Calculated properties

## Rh(CH2CHCH2)* → Rh(CH2CHCH)* + H* on Rh(100)
harmonic transition-state theory on rev-vdW-DF2 results
remark: this method missed its lab check on barriers
log10 of the forward rate coefficient in s⁻¹ at 200 °C: 10.1
log10 of the forward rate coefficient in s⁻¹ at 300 °C: 10.6
log10 of the forward rate coefficient in s⁻¹ at 400 °C: 10.9
log₁₀(k_−1/s⁻¹), reverse step, per site with θ = 1 for each reacting adsorbate, T = 300 °C: 8.7

## [Ce(C3H2O4)2(H2O)4]⁻(aq), square antiprismatic, doublet, ligand bound by 4 carboxyl O; ligand, in any protonation state: malonate
ωB97M-V/SMD//B3LYP-D4 with no outer waters results
intrinsic atomic orbital (IAO) charge of the Ce atom: 1.39 e
mean intrinsic atomic orbital charge per malonate ligand: -1.46 e
average IAO charge per water ligand: 0.13 e
highest IAO charge on any H atom: 0.426 e
Ce atomic spin density: 1.00

## Ag at the Mo(110)/Ru(0001) coincidence interface, one solute atom per 1.05 nm², matched at 15:16 surface cells, rotated by 24.7°, Ru strained by 3% and 0.9%
r2SCAN results
remark: not checked against measurements; an idealized interface, with no sites tried inside the Ru
min E_seg vs. substitutional solute in bulk Mo (E_seg < 0: segregation favored): -0.68 eV

## HfO2 (Pca21, orthorhombic), Ti atom occupying a Hf lattice site (TiHf), charge +2, spin 1, about C1 symmetry, nucleus: Hf with 7 O at 2.02 to 2.28 Å, 2.28 Å from the atom with the most spin
HSE06 results
remark: hardly checked against measurements for such a metal; a lower, rearranged state exists; the electron may be partly the host's own; the isotropic part lacks core polarization
isotropic hyperfine coupling constant of ¹⁷⁷Hf: -6.89 MHz
¹⁷⁷Hf dipolar HFC A_dip (A∥ = A_iso + 2A_dip): -0.33 MHz

## Ga on Si's site near the interface of SiO2 on the polar faces of Al0.25Ga0.75N, 2.0 Å into the amorphous SiO2 from interface 2, the N face, (000-1), of Al0.25Ga0.75N against SiO2, at a site bonded to 1 N + 3 O
r2SCAN results
remark: one site in one model; shallow levels aren't counted
thermodynamically stable charge state for EF at the Al0.25Ga0.75N valence band maximum: 0.00 e
stable defect charge state at EF = EC of Al0.25Ga0.75N: -1 e

## diamond (C), Be at a substitutional site adjacent to Ge at a substitutional site (BeC–GeC), charge -1, spin 1/2, about C3v symmetry, nucleus: C with 4 C at 1.54 to 1.56 Å, 4.22 Å from the atom with the most spin, mean of 3 alike
HSE06 results
¹³C Fermi contact term a: 7.58 MHz
¹³C anisotropic hyperfine parameter b (A∥ = a + 2b): 0.61 MHz
atomic spin population (Voronoi partitioning): 0.004 electrons
local s-channel spin population (PAW-sphere projection): 0.001 electrons
p-orbital spin population in the atom's PAW sphere: 0.002 electrons

## boundary diffusion of F in hcp Ru along the (11-22)[1-100] symmetric tilt boundary
RPBE results
remark: the same calculation in r2SCAN missed its lab check
energy of substitutional F relative to the lowest-energy F configuration there: 0.00 eV
energy penalty for interstitial occupancy by F relative to its most stable state there: 1.13 eV

## amorphous InGaZnO4 slab bearing 6.9 OH per square nanometer of surface, band of the Ga-O stretch of OH bonded to Ga (mixed with the bend of OH bonded to two Zn; the lower in wavenumber of 2 such; one mode per cell) at the reacting site before the step O-HfCl3* + H2O → O-HfCl2(OH)* + HCl (earlier: HfCl4 binds at O-H and loses Cl as HCl), 1.2 nm² cell
PBEsol results
remark: one small patch, and a learned potential made the glass; other bonds also changed, which the equation doesn't show
average length of the stretching bonds: 1.816 angstrom

## diamond cubic Si (Fd-3m, cubic), As at a substitutional site adjacent to S at a substitutional site (AsSi–SSi), charge 0, Cs but nearly C3v symmetry
r2SCAN results
average S–Si bond length (3 bonds of the defect S, 64-site supercell, single k-point): 2.292 angstrom
total spin moment m_spin: 1 Bohr magnetons

## bilayer of GaSe-type Ga2SSe (S-Ga-Ga-Se from the bottom) midway between AbbA BaaB and AbbA CbbC stacking, sites lettered from the bottom, anions in capitals
HSE06-D3(BJ) on r²SCAN+rVV10 geometries results
remark: not checked against measurements; sensitive to the layer spacing, which this method didn't relax
relative energy with respect to AbbA BaaB stacking: 17.67 meV per unit cell

## clean β-Si3N4(0001) slab, surface Si atom (bonded to 3 N, and to Ru of the adsorbate; 0.2 Å below the adsorbate-free surface's top heavy atom) beside intact adsorbed Ru(EtCp)2, coverage 0.67 per nm²
HSE06 ΔSCF on r²SCAN+rVV10 geometries results
remark: its lab check passed, but had no case like this; the surface is metastable, as it has a lower form; partly dissociated, with a bond stretched by over 18%
EB(Si 2p3/2) (adsorbate-free surface E_vac = 0, calibrated to one experimental line): 106.38 eV
silicon 2p3/2 core-electron binding energy shift (ΔCEBE) from the same level in the substrate: -0.43 eV

## gas-phase reaction CoCp(chd) → CoCp + chd, chd: 1,3-cyclohexadiene
a collision-limit estimate on CCSD(T)//PBE0-D3(BJ) results
remark: not checked against measurements; a large T1 diagnostic; the program warned about an electronic state
log10 k∞ (s⁻¹), upper bound, 200 °C: -14.8
log10 k∞ (s⁻¹), upper bound, 300 °C: -8.7
log10 k∞ (s⁻¹), upper bound, 400 °C: -4.5

## gaseous Sn(OH)(iPr-amd), name: (N,N'-diisopropylacetamidinato)(hydroxo)tin
G0W0@ωB97X-D3(BJ)//ωB97X-D3(BJ) results
remark: not checked against measurements
IE of occupied level 20, numbered from the top with degenerate levels merged: 22.5 eV
IE of occupied level 21, numbered from the top with degenerate levels merged: 23.7 eV
IE of occupied level 22, numbered from the top with degenerate levels merged: 25.1 eV
IE of occupied level 23, numbered from the top with degenerate levels merged: 26.9 eV
IE of occupied level 24, numbered from the top with degenerate levels merged: 28.7 eV
IE of occupied level 25, numbered from the top with degenerate levels merged: 29.3 eV

## In vacancy near the interface of Al2O3 on cation-terminated In0.5Ga0.5As(001), 6.4 Å into the In0.5Ga0.5As from interface 2, the lower cation-terminated (001) face of In0.5Ga0.5As against Al2O3, at a site bonded to 4 As
HISS results
remark: one site in one model; one charge is only metastable; the same calculation in HSE06 missed its lab check
-2/-3 trap level above the In0.5Ga0.5As valence band edge: 0.92 eV

## zinc-blende GaAs (F-43m, cubic), O atom occupying an As lattice site adjacent to a H interstitial (O_{As}–H_{i}), charge 0, C3v symmetry, local vibrational mode: the 2nd highest of 4, shared by the defect's O and H, 2-fold degenerate
r2SCAN results
remark: the cell may be too small
harmonic vibrational wavenumber: 467 cm⁻¹
harmonic wavenumber for a supercell of 64 lattice sites with single-k-point sampling: 472 cm⁻¹
harmonic wavenumber after ¹⁶O → ¹⁸O isotopic substitution of the defect's oxygen: 463 cm⁻¹

## reaction TiCpCl3* → Ti(cyclo[CCHCHCHCH])Cl3* + H* on Al-terminated Al3Ti(110) precovered with 2.9 CH3CH(CH2)CH3 per nm², 1.4 nm² cell
harmonic transition-state theory on RPBE//rev-vdW-DF2 results
remark: the program warned about an electronic state; the layer rearranges into a higher form than its reference, and a lower one may exist; the search may have missed a lower arrangement of the layer; may be too fast, as any rise to the separated fragments isn't counted; the reactant is unbound in this method, so this means little
log10 of the forward rate coefficient in s⁻¹ at 200 °C: -9.6
log10 of the forward rate coefficient in s⁻¹ at 300 °C: -5.8
log10 of the forward rate coefficient in s⁻¹ at 400 °C: -3.2

## interstitially incorporated Rh in amorphous SrTiO3, charge +2, mean over cells' lowest sites
r2SCAN results
remark: this method missed its lab check; a learned potential made the glass
nearest-neighbour distance from Rh: 1.98 angstrom

## wurtzite GaN (P63mc), Al on Ga's site next to a vacancy of N, net spin 0 μB at charge +3 and 1 μB at charge +2
HISS + one-dimensional multiphonon theory with HSE06 coupling results
remark: one charge is never the lowest (negative U); the pair isn't bound at some charges; other routes probably dominate; the repulsion is overstated; depends on where the coupling is taken; such values missed their lab check badly, and real capture can be far faster
direct MPE hole capture cross section at 300 K (initial charge +2): 2.4e-21 cm²

## Si0.5Ge0.5(100):OH,H with OH bonded to each dimer Si and H to each dimer Ge, on alternate sides of the row, reaction O-H* + Si2Cl6 → O-Si(SiCl3)Cl2* + HCl (first ligand exchange; SiCl3 = trichlorosilyl), 1.22 nm² cell
r²SCAN+rVV10 results
remark: this method missed its lab check on barriers; one random arrangement of the alloy
activation energy from the adsorbed state: 0.61 eV
TS energy vs. separated reactants: 0.04 eV
energy barrier of the reverse surface reaction, from adsorbed products: 0.92 eV
overall energy barrier including desorption (largest rise from any state to a later one): 0.61 eV

## Ni2Si (Pnma, orthorhombic), Cu hopping between interstitial positions, axes b < a < c
r2SCAN results
remark: not checked against measurements
migration barrier Em (∥ [010]): 0.43 eV
migration barrier in all three dimensions: 0.60 eV
solution energy at the highest saddle point, relative to bulk Cu: 4.17 eV

## amorphous mixed oxide of indium, gallium and zinc in the atomic proportions 1:3:2, Ga atom (bonded to 4 O; 2.98 Å from the defect) at interstitial H (charge +1; as a hydroxyl; nearest metals Zn at 2.3 Å, Ga at 2.3 Å, Zn at 2.8 Å, Ga at 2.9 Å and Ga at 3.0 Å)
r2SCAN results
remark: such values missed their lab check; a learned potential made the glass; includes a lasting rearrangement of the glass
NQCC C_Q for Ga-71: 13.8 MHz
EFG tensor asymmetry: 0.60

## fluorinated (10-10)-oriented wurtzite ZnO, fluorine areal density 11.9×10¹⁴ cm⁻², ligand transfer F* + Al(CH3)3 → CH3* + AlF(CH3)2, which hands CH3 to a top Zn atom (originally bonded to 4 F and 1 O; already with 1 CH3 in place of as many F; already 4.5 Å from its original site), 1.34 nm² cell
rev-vdW-DF2//r²SCAN+rVV10 results
remark: r2SCAN+rVV10 missed its lab check on barriers; a higher saddle may lie on the way; a lower path may exist; a more strongly bound state lies off this path; the barrier may be largely the molecule's release from another site; the surface is metastable, as it has a lower form
overall barrier including desorption (largest rise from any state to a later one): 1.24 eV

## low quartz (SiO2), As atom occupying a Si lattice site adjacent to a Zr atom occupying a Si lattice site (AsSi–ZrSi), charge 0, spin 1/2, about C1 symmetry, nucleus: O with 1 Si at 1.63 Å and 1 As at 1.79 Å, 1.79 Å from the atom with the most spin
HSE06 results
remark: this charge is never the stable one
p-orbital spin population in the atom's PAW sphere: 0.153 electrons

## model 2 of the amorphous SiO2/amorphous InGaZnO4 heterostructure, O atom (bonded to 1 H at 0.97 Å, 1 Zn at 1.94 Å and 1 In at 2.15 Å; bonded to the added H; 1.8 Å into the amorphous InGaZnO4 from the interface) at Cu on Ga's site with added H (charge -1; 3.7 Å into the amorphous InGaZnO4 from the interface) in a stack
PBEsol ΔSCF on HSE06 geometries results
remark: atoms' shifts narrowly missed their lab check; one small model of the interface; includes a wider rearrangement of the stack; a lower structure may be missing
O 1s binding energy shift relative to the average inside the defect-free amorphous InGaZnO4: 1.21 eV
ΔE_init(O 1s) relative to the mean binding energy inside defect-free a-InGaZnO4: 0.58 eV
core-hole relaxation contribution to the O 1s chemical shift vs. the defect-free a-InGaZnO4 interior average: 0.63 eV

## dissociation step Al(CH3CH(CH2)CH3)F_ads → Al(CH3CH(CH2)CH3)_ads + F_ads at the Al/Ru-terminated (110) face of RuAl
RPBE//rev-vdW-DF2 results
remark: this method puts whole depositions too far uphill
reaction energy at infinite separation of the adsorbed species: 0.39 eV

## hydroxylated monoclinic ZrO2 (-111) facet with 4.5 μ-OH groups per nm², C atom (bonded to 4 C) of intact adsorbed tBuCOOH, coverage 0.75 per nm²
r²SCAN on r²SCAN+rVV10 geometries results
remark: at best metastable, as a reacted form is lower
Bader effective charge of carbon in the ground state: 0.11 e
C Bader charge (core-hole state, incl. hole charge): -1.00 e
extra electrons in the adsorbate's Bader volumes with the core hole relative to the ground state (overestimate of charge transfer): 0.09

## ZnEt2 adsorbed on hydroxylated α-Al2O3(0001), with 5.1 terminal OH and 5.1 bridging OH per nm², coverage 0.73 per nm², intact
ωB97M-V//r²SCAN+rVV10 results
remark: not checked against measurements
electronic adsorption energy ΔE_ads, exothermic negative: -0.73 eV

## AlN(10-10) carrying 8.6 × 10¹⁴ HCl cm⁻² on a termination of one NH2 per top Al and one H per top N, 0.93 nm² cell
r²SCAN+rVV10 results
remark: a rebuilt layer, which a real surface needn't reach
shift of the vacuum level from the unmodified surface, relative to the potential deep in the slab: 1.14 eV

## cubic Y2O3 (Ia-3, cubic), N atom occupying an O lattice site adjacent to a vacant Y site (NO–VY), charge +1, spin 1/2, on the Y site with 6 O at a mean 2.28 Å, about C1 symmetry, nucleus: Y with 6 O at 2.16 to 2.80 Å, 3.72 Å from the atom with the most spin
DD-PBE0 on HSE06 geometries results
remark: the isotropic part lacks core polarization
isotropic HFCC of ⁸⁹Y: -0.89 MHz
Y-89 axial HFCC b (A∥ = a_iso + 2b): -0.22 MHz

## gaseous Co(CO)(NO)(NCMe), name: (acetonitrile)(carbonyl)(nitrosyl)cobalt
PBE0-D3(BJ)//ωB97X-D3(BJ) results
remark: not checked against measurements; the double hybrid and the other functionals disagree; the ion may have a lower form
adiabatic EA with rearrangement of the anion: 1.06 eV

## bixbyite In2O3 (Ia-3), W on In's site next to interstitial O, in its lowest form at each charge
HSE06 results
remark: not checked against measurements
min. slope of formation energy vs. (001) biaxial tensile strain across orientational variants of the defect, q = +3, EF = VBM: -108 meV/%
maximum dE_f/dε over defect orientations for biaxial tensile strain in the (001) plane, q = +3, EF at the VBM: -48 meV/%
strain derivative of the defect formation energy for uniaxial stress along [110] (tensile strain positive), charge state +3, EF at the VBM, minimum over defect orientations: -60 meV/%
formation energy change per unit tensile strain under [110] uniaxial stress, highest value over orientations, q = +3, EF at the valence band maximum: 0 meV/%

## heavily C-doped Si3Ge (P-4m2) with 1.04% substitution on the Si sublattice (3.8×10²⁰ cm⁻³), ordered alloy, periodic array of neutral dopants, site beside 4 Si, at the undoped r2SCAN lattice, site symmetry -42m, no spin-orbit coupling
r2SCAN results
remark: not checked against measurements; another form is close in energy, and other methods may prefer it
free-carrier-to-dopant ratio n_free/N_dop (carriers in host bands): 0.00